Crystal; System; Theory; Remark; E_TS relative to the separated reactants [eV]
OH-terminated amorphous HfO2 (6.7 OH nm⁻²); "reaction [C8H17S]* + Hf(NMe2)4 → NMe2* + [C8H17S]Hf(NMe2)3 (Hf(NMe2)4 = tetrakis(dimethylamido)hafnium) at a full inhibitor layer of 1-octanethiol (bound by OctSH + OH* → C8H17S* + H2O; 4.2 per nm²), less one molecule per cell,, 1.19 nm² supercell"; ωB97M-V//r²SCAN+rVV10; "not checked against measurements; from a constrained structure, not a true saddle; one patch of a glass that a learned potential made; the products lie above the transition state"; -0.55